DFT results

SiSn (P63mc) by HSE06 → calculated Eg 0.96 eV
tetragonal AgZnVO₄ (I-4) by r2SCAN+rVV10 → heat of formation -1.79 eV per atom
orthorhombic CrFePt₂Pd₂Cu₂ (C222) by PBEsol (remark: not the ground state) → volume 13.3 Å³ per atom
trigonal HfSSe (P3m1) by MS-B86bl → calculated Eg 0.21 eV
trigonal CaTlSbBr₆ (P312) by PBEsol → hole conductivity effective mass (directional harmonic mean) 1.266 m_0, Hill shear modulus 5.08 GPa, Hill Young's modulus EH 13.68 GPa, elastic stiffness coefficient c11 27.65 GPa, elastic stiffness coefficient c12 16.98 GPa, elastic stiffness coefficient c13 11.24 GPa
orthorhombic TiMoSi₂ (Pmn2₁) by PBEsol → volume 14.2 Å³ per atom
orthorhombic GaAl₂N₃ (Cmc2₁) by PBEsol → volume 10.8 Å³ per atom
monoclinic HgPb₂I₃Cl (Cm) by MACE-MPA-0 (machine-learned potential) (remark: doubtful: the cell and its end members may not have kept one structure) → HgPb₂Cl₄–HgPb₂I₄ mixing energy (C2/m endmembers as reference) 3.168 meV per atom
cubic Li₃VSe₄ (P-43m) by LDA → calculated Eg (direct) 1.679 eV
zircon ScVO₄ by r2SCAN → Hill shear modulus 51.96 GPa, Hill Young's modulus EH 141.0 GPa, elastic stiffness coefficient c11 279.1 GPa, elastic stiffness coefficient c12 83.71 GPa, elastic stiffness coefficient c13 109.7 GPa
orthorhombic Ti₂TaAl₃ (Cmmm) by PET-OMAD-S (machine-learned potential) → lowest Γ-point phonon frequency excluding acoustic modes (imaginary reported as negative) 182.1 cm-1
orthorhombic FrLiZnTeSe (C222₁) by r2SCAN → lowest Γ-point phonon frequency excluding acoustic modes (imaginary reported as negative) 36.47 cm-1, direction-averaged optical dielectric constant 5.164, long-wavelength refractive index n∞ averaged over polarisation directions 2.272
orthorhombic TaGa (Cmmm) by r2SCAN → volume 16.3 Å³ per atom
trigonal Be₂SrAs₂ (P-3m1) by PET-MAD-S 1.6 (machine-learned potential) → volume 19.1 Å³ per atom
CdTl2SiSe4 (I-42m) by PET-OMat-S (machine-learned potential) → elastic stiffness coefficient c44 4.02 GPa, Voigt-Reuss-Hill Poisson ratio ν_VRH 0.355, longitudinal sound velocity vl (polycrystalline) 2.318 km/s, speed of sound (shear waves, polycrystal) 1.098 km/s, θD^el 120.4 K
orthorhombic RuNO₂F₆ (Cmmm), pressurized to 1.5 GPa by SevenNet-0+D3(BJ) (machine-learned potential) (remark: without LO-TO splitting) → highest phonon wavenumber at q = 0 (without LO–TO splitting) 2508 cm-1